Simulation summary

SiO<sub>2</sub> layer on Si<sub>0.75</sub>Ge<sub>0.25</sub>(001) strained to match silicon in-plane, Si dangling bond (backed by two Si and one Ge, a model of the Pb1 centre) near the interface, 1.0 Å into the Si0.75Ge0.25 from interface 1, total charge 0, reaction: Si• + H2O → Si-OH + H; r2SCAN+rVV10 + transition-state theory with a kT/h prefactor (remark: one path at one site in one model; the released atom ends up bonded, not free; an end point may not be fully relaxed; not checked against measurements); log10 k<sub>f</sub> (k<sub>f</sub> in s⁻¹, ZPE-corrected) at 125 °C -9.2; log10 k<sub>f</sub> (k<sub>f</sub> in s⁻¹, ZPE-corrected) at 400 °C 0.1; log10(k<sub>reverse</sub> [s⁻¹]) at 125 °C, incl. ZPE -9.7; log10(k<sub>reverse</sub> [s⁻¹]) at 400 °C, incl. ZPE -0.2
Si dangling bond back-bonded to three Si atoms near the Si<sub>2</sub>N<sub>2</sub>O/Si(001) interface, 1.0 Å into the Si from interface 2, total charge 0, reaction: Si• + H2 → Si-H + H; HSE06 + transition-state theory with a kT/h prefactor (remark: one path at one site in one model; the released atom ends up bonded, not free; an end point may not be fully relaxed; this method missed its lab check); log10 k<sub>f</sub> (k<sub>f</sub> in s⁻¹, ZPE-corrected) at 125 °C 4.4; log10 k<sub>f</sub> (k<sub>f</sub> in s⁻¹, ZPE-corrected) at 400 °C 8.1
Ga dangling-bond centre with two As and one O neighbours near the interface of Al<sub>2</sub>O<sub>3</sub> and cation-terminated In<sub>0.5</sub>Ga<sub>0.5</sub>As(001), 0.5 Å into the In0.5Ga0.5As from interface 2, the lower cation-terminated (001) face of In0.5Ga0.5As against Al2O3, total charge 0, reaction: Ga-H + H′2 → Ga-H′ + HH′; HSE06 + transition-state theory with a kT/h prefactor (remark: one path at one site in one model; the reactants have a lower arrangement; not checked against measurements); log10 k<sub>f</sub> (k<sub>f</sub> in s⁻¹, ZPE-corrected) at 125 °C 9.8; log10 k<sub>f</sub> (k<sub>f</sub> in s⁻¹, ZPE-corrected) at 400 °C 11.3
V_N defect in the interface region of Al<sub>2</sub>O<sub>3</sub> on GaN(0001), 6.2 Å into the GaN from interface 2, the N face, (000-1), of GaN against Al2O3, total charge +2, reaction: H in the N vacancy → the vacancy + H on a nearby anion; HISS + transition-state theory with a kT/h prefactor (remark: one path at one site in one model; not checked against measurements); log10 k<sub>f</sub> (k<sub>f</sub> in s⁻¹, ZPE-corrected) at 125 °C -19.8; log10 k<sub>f</sub> (k<sub>f</sub> in s⁻¹, ZPE-corrected) at 400 °C -6.2
C DB with three Si nearest neighbours near the interface of SiO<sub>2</sub>/4H-SiC, polar faces, 0.8 Å into the 4H-SiC from interface 2, the C face, (000-1), of 4H-SiC against SiO2, total charge 0, reaction: C-H + H′2 → C-H′ + HH′; HISS + transition-state theory with a kT/h prefactor (remark: one path at one site in one model; the same calculation in HSE06 missed its lab check); log10 k<sub>f</sub> (k<sub>f</sub> in s⁻¹, ZPE-corrected) at 125 °C -33.1; log10 k<sub>f</sub> (k<sub>f</sub> in s⁻¹, ZPE-corrected) at 400 °C -14.1; log10(k<sub>reverse</sub> [s⁻¹]) at 125 °C, incl. ZPE -32.8; log10(k<sub>reverse</sub> [s⁻¹]) at 400 °C, incl. ZPE -13.9
Si<sub>4</sub>O<sub>5</sub>N<sub>2</sub> on Si(001), Si dangling bond (backed by three Si, a model of the Pb1 centre) near the interface, 1.0 Å into the Si from interface 2, total charge 0, reaction: Si-H → bare Si + H on a nearby anion; r2SCAN + transition-state theory with a kT/h prefactor (remark: one path at one site in one model; the same calculation in HSE06 missed its lab check); log10 k<sub>f</sub> (k<sub>f</sub> in s⁻¹, ZPE-corrected) at 125 °C -10.9; log10 k<sub>f</sub> (k<sub>f</sub> in s⁻¹, ZPE-corrected) at 400 °C -0.9
a Si dangling bond (backed by one Ge, one O and one Si) near the interface of HfO2/SiO2 on Si0.75Ge0.25(001) strained to Si, 0.6 Å into the Si0.75Ge0.25 from interface 1, the upper (001) face of Si0.75Ge0.25 against SiO2, total charge 0, reaction: among the atoms of Si-Cl + H2O, a step that breaks Si-Cl and O-H and forms Si-O, Hf-Cl and O-H; RPBE + transition-state theory with a kT/h prefactor (remark: one path at one site in one model; a more direct path may be much lower; not checked against measurements); log10 k<sub>f</sub> (k<sub>f</sub> in s⁻¹, ZPE-corrected) at 125 °C -13.4; log10 k<sub>f</sub> (k<sub>f</sub> in s⁻¹, ZPE-corrected) at 400 °C -2.4; log10(k<sub>reverse</sub> [s⁻¹]) at 125 °C, incl. ZPE -39.8; log10(k<sub>reverse</sub> [s⁻¹]) at 400 °C, incl. ZPE -18.0
O dangling bond (backed by one Si) near the interface of SiO2 on Si(001), 3.8 Å into the amorphous SiO2 from interface 1, total charge 0, reaction: O-H + H′2 → O-H′ + HH′; RPBE + transition-state theory with a kT/h prefactor (remark: one path at one site in one model; the reactants have a lower arrangement; the same calculation in HSE06 missed its lab check); log10 k<sub>f</sub> (k<sub>f</sub> in s⁻¹, ZPE-corrected) at 125 °C -19.3; log10 k<sub>f</sub> (k<sub>f</sub> in s⁻¹, ZPE-corrected) at 400 °C -5.9
a Ge dangling bond (backed by three O) near the interface of GeO2 on Ge(001), 3.7 Å into the amorphous GeO2 from interface 2, total charge 0, reaction: Ge-H + H′2 → Ge-H′ + HH′; HISS + transition-state theory with a kT/h prefactor (remark: one path at one site in one model; not checked against measurements); log10 k<sub>f</sub> (k<sub>f</sub> in s⁻¹, ZPE-corrected) at 125 °C -30.7; log10 k<sub>f</sub> (k<sub>f</sub> in s⁻¹, ZPE-corrected) at 400 °C -12.7
vacant O site near the interface of (001)-oriented monoclinic HfO<sub>2</sub> on amorphous SiO<sub>2</sub>, 0.2 Å into the monoclinic HfO2 from interface 1, total charge +2, reaction: H in the O vacancy + H on a nearby anion → the vacancy + H2; HISS + transition-state theory with a kT/h prefactor (remark: one path at one site in one model; the bonds that change differ from those named; may include a change elsewhere in the stack; more than one step, with one saddle converged; not checked against measurements); log10 k<sub>f</sub> (k<sub>f</sub> in s⁻¹, ZPE-corrected) at 125 °C -20.1; log10 k<sub>f</sub> (k<sub>f</sub> in s⁻¹, ZPE-corrected) at 400 °C -6.4; log10(k<sub>reverse</sub> [s⁻¹]) at 125 °C, incl. ZPE -42.8; log10(k<sub>reverse</sub> [s⁻¹]) at 400 °C, incl. ZPE -19.8
regular O site near the interface between amorphous InGaZnO<sub>4</sub> and amorphous SiO<sub>2</sub> on top of it, 0.8 Å into the amorphous InGaZnO4 from interface 1, total charge +1, reaction: O-H → H on another O, sought towards the channel's middle; HSE06 + transition-state theory with a kT/h prefactor (remark: one path at one site in one model; may include a change elsewhere in the stack; not checked against measurements); log10 k<sub>f</sub> (k<sub>f</sub> in s⁻¹, ZPE-corrected) at 125 °C -1.0; log10 k<sub>f</sub> (k<sub>f</sub> in s⁻¹, ZPE-corrected) at 400 °C 4.9; log10(k<sub>reverse</sub> [s⁻¹]) at 125 °C, incl. ZPE 7.6; log10(k<sub>reverse</sub> [s⁻¹]) at 400 °C, incl. ZPE 10.0
near-interface oxygen vacancy in a-Al<sub>2</sub>O<sub>3</sub>/a-InGaZnO<sub>4</sub>, 2.0 Å into the amorphous Al2O3 from interface 2, total charge +1, reaction: H in the O vacancy → the vacancy + H on a nearby anion; r2SCAN + transition-state theory with a kT/h prefactor (remark: one path at one site in one model; an end point may not be fully relaxed; not checked against measurements); log10 k<sub>f</sub> (k<sub>f</sub> in s⁻¹, ZPE-corrected) at 125 °C -21.9; log10 k<sub>f</sub> (k<sub>f</sub> in s⁻¹, ZPE-corrected) at 400 °C -7.4; log10(k<sub>reverse</sub> [s⁻¹]) at 125 °C, incl. ZPE 8.7; log10(k<sub>reverse</sub> [s⁻¹]) at 400 °C, incl. ZPE 10.7
near-interface oxygen vacancy in a-HfO<sub>2</sub>/a-Al<sub>2</sub>O<sub>3</sub>, 0.1 Å into the amorphous Al2O3 from interface 1, total charge +1, reaction: H in the O vacancy → the vacancy + H on a nearby anion; HSE06 + transition-state theory with a kT/h prefactor (remark: one path at one site in one model; not checked against measurements); log10 k<sub>f</sub> (k<sub>f</sub> in s⁻¹, ZPE-corrected) at 125 °C -12.6; log10 k<sub>f</sub> (k<sub>f</sub> in s⁻¹, ZPE-corrected) at 400 °C -2.0
an O vacancy near the interface of amorphous Al2O3 on amorphous In3GaZn2O8, 0.4 Å into the amorphous In3GaZn2O8 from interface 1, total charge 0, reaction: the O vacancy + H2 → 2 H on its cations; r2SCAN+rVV10 + transition-state theory with a kT/h prefactor (remark: one path at one site in one model; not checked against measurements); log10 k<sub>f</sub> (k<sub>f</sub> in s⁻¹, ZPE-corrected) at 125 °C 5.1; log10 k<sub>f</sub> (k<sub>f</sub> in s⁻¹, ZPE-corrected) at 400 °C 8.5; log10(k<sub>reverse</sub> [s⁻¹]) at 125 °C, incl. ZPE -1.7; log10(k<sub>reverse</sub> [s⁻¹]) at 400 °C, incl. ZPE 4.5
N DB with two Si back bonds near the Si<sub>3</sub>N<sub>4</sub>/(001) Si interface, 0.5 Å into the amorphous Si3N4 from interface 2, total charge 0, reaction: N• + H2 → N-H + H; HSE06 + transition-state theory with a kT/h prefactor (remark: one path at one site in one model; the released atom ends up bonded, not free; a carrier stays in the bands, so the reacting atoms have another charge; not checked against measurements); log10 k<sub>f</sub> (k<sub>f</sub> in s⁻¹, ZPE-corrected) at 125 °C 10.6; log10 k<sub>f</sub> (k<sub>f</sub> in s⁻¹, ZPE-corrected) at 400 °C 11.8; log10(k<sub>reverse</sub> [s⁻¹]) at 125 °C, incl. ZPE -6.3; log10(k<sub>reverse</sub> [s⁻¹]) at 400 °C, incl. ZPE 1.8
a regular Zn-O bond near the interface of amorphous HfO2 on amorphous In3GaZn2O8, 0.9 Å into the amorphous HfO2 from interface 1, total charge 0, reaction: Zn-O + H2 → Zn-H + H-O; HISS + transition-state theory with a kT/h prefactor (remark: one path at one site in one model; the bonds that change differ from those named; not checked against measurements); log10 k<sub>f</sub> (k<sub>f</sub> in s⁻¹, ZPE-corrected) at 125 °C -1.6; log10 k<sub>f</sub> (k<sub>f</sub> in s⁻¹, ZPE-corrected) at 400 °C 4.6; log10(k<sub>reverse</sub> [s⁻¹]) at 125 °C, incl. ZPE -0.2; log10(k<sub>reverse</sub> [s⁻¹]) at 400 °C, incl. ZPE 5.4
an N dangling bond (backed by two Si and one Ga) near the interface of Si3N4 on the polar faces of GaN, 1.5 Å into the amorphous Si3N4 from interface 1, the Ga face, (0001), of GaN against Si3N4, total charge 0, reaction: N-H + H′2 → N-H′ + HH′; RPBE + transition-state theory with a kT/h prefactor (remark: one path at one site in one model; not checked against measurements); log10 k<sub>f</sub> (k<sub>f</sub> in s⁻¹, ZPE-corrected) at 125 °C -3.6; log10 k<sub>f</sub> (k<sub>f</sub> in s⁻¹, ZPE-corrected) at 400 °C 3.4; log10(k<sub>reverse</sub> [s⁻¹]) at 125 °C, incl. ZPE -3.6; log10(k<sub>reverse</sub> [s⁻¹]) at 400 °C, incl. ZPE 3.4
near-interface oxygen vacancy in a-Al<sub>2</sub>O<sub>3</sub>/a-InGa<sub>3</sub>Zn<sub>2</sub>O<sub>8</sub>, 6.7 Å into the amorphous InGa3Zn2O8 from interface 2, total charge 0, reaction: the O vacancy + H2 → 2 H on its cations; HSE06 + transition-state theory with a kT/h prefactor (remark: one path at one site in one model; not checked against measurements); log10 k<sub>f</sub> (k<sub>f</sub> in s⁻¹, ZPE-corrected) at 125 °C -0.9; log10 k<sub>f</sub> (k<sub>f</sub> in s⁻¹, ZPE-corrected) at 400 °C 5.0; log10(k<sub>reverse</sub> [s⁻¹]) at 125 °C, incl. ZPE 2.9; log10(k<sub>reverse</sub> [s⁻¹]) at 400 °C, incl. ZPE 7.2
a Ga dangling bond (backed by two As and one O) near the interface of Al2O3 on Ga-terminated GaAs(001), 0.5 Å into the GaAs from interface 2, the lower cation-terminated (001) face of GaAs against Al2O3, total charge 0, reaction: Ga-H → bare Ga + H in a nearby bond; HISS + transition-state theory with a kT/h prefactor (remark: one path at one site in one model; not checked against measurements); log10 k<sub>f</sub> (k<sub>f</sub> in s⁻¹, ZPE-corrected) at 125 °C -22.2; log10 k<sub>f</sub> (k<sub>f</sub> in s⁻¹, ZPE-corrected) at 400 °C -7.6; log10(k<sub>reverse</sub> [s⁻¹]) at 125 °C, incl. ZPE 10.0; log10(k<sub>reverse</sub> [s⁻¹]) at 400 °C, incl. ZPE 11.4
an O vacancy near the interface of amorphous Al2O3 on amorphous InGaZn4O7, 0.2 Å into the amorphous Al2O3 from interface 1, total charge +2, reaction: H in the O vacancy + H on a nearby anion → the vacancy + H2; r2SCAN + transition-state theory with a kT/h prefactor (remark: one path at one site in one model; not checked against measurements); log10 k<sub>f</sub> (k<sub>f</sub> in s⁻¹, ZPE-corrected) at 125 °C -3.8; log10 k<sub>f</sub> (k<sub>f</sub> in s⁻¹, ZPE-corrected) at 400 °C 3.3; log10(k<sub>reverse</sub> [s⁻¹]) at 125 °C, incl. ZPE 9.8; log10(k<sub>reverse</sub> [s⁻¹]) at 400 °C, incl. ZPE 11.3
regular Hf-O bonding site near the all-amorphous interface of HfO<sub>2</sub> on In<sub>2</sub>O<sub>3</sub>, 1.5 Å into the amorphous HfO2 from interface 2, total charge 0, reaction: among the atoms of Hf-O + H2, a step that breaks In-O, In-O, In-O, In-O, In-O, O-Hf and H-H and forms In-O, In-O, In-O, In-O, In-O, In-O, In-O, O-H and O-H; r2SCAN+rVV10 + transition-state theory with a kT/h prefactor (remark: one path at one site in one model; a more direct path may be much lower; an end point may not be fully relaxed; may include a change elsewhere in the stack; more than one step, with one saddle converged; not checked against measurements); log10 k<sub>f</sub> (k<sub>f</sub> in s⁻¹, ZPE-corrected) at 125 °C 1.1; log10 k<sub>f</sub> (k<sub>f</sub> in s⁻¹, ZPE-corrected) at 400 °C 6.2
near-interface dangling-bond defect on a Si atom bonded to three other Si atoms, in HfO<sub>2</sub>/SiO<sub>2</sub> on (001) silicon, 0.4 Å into the Si from interface 1, the upper (001) face of Si against SiO2, total charge 0, reaction: Si-H → bare Si + H in a nearby bond; HSE06 + transition-state theory with a kT/h prefactor (remark: one path at one site in one model; this method missed its lab check); log10 k<sub>f</sub> (k<sub>f</sub> in s⁻¹, ZPE-corrected) at 125 °C -18.4; log10 k<sub>f</sub> (k<sub>f</sub> in s⁻¹, ZPE-corrected) at 400 °C -5.4
carbon dangling bond back-bonded to three silicon atoms near the interface of Al<sub>2</sub>O<sub>3</sub> with the (0001) face of 4H-SiC, 1.0 Å into the 4H-SiC from interface 2, the C face, (000-1), of 4H-SiC against Al2O3, total charge 0, reaction: C-H → bare C + H in a nearby bond; r2SCAN + transition-state theory with a kT/h prefactor (remark: one path at one site in one model; the same calculation in HSE06 missed its lab check); log10 k<sub>f</sub> (k<sub>f</sub> in s⁻¹, ZPE-corrected) at 125 °C -23.4; log10 k<sub>f</sub> (k<sub>f</sub> in s⁻¹, ZPE-corrected) at 400 °C -8.3
Si dangling bond back-bonded to three Si atoms near the HfO<sub>2</sub>/Si(001) interface, 0.6 Å into the Si from interface 1, the upper (001) face of Si against HfO2, total charge +1, reaction: among the atoms of Si-H + H on an anion, a step that breaks Si-H and O-H and forms Si-H and O-H; r2SCAN + transition-state theory with a kT/h prefactor (remark: one path at one site in one model; a more direct path may be much lower; the reactants have a lower arrangement; the same calculation in HSE06 missed its lab check); log10 k<sub>f</sub> (k<sub>f</sub> in s⁻¹, ZPE-corrected) at 125 °C -1.9; log10 k<sub>f</sub> (k<sub>f</sub> in s⁻¹, ZPE-corrected) at 400 °C 4.4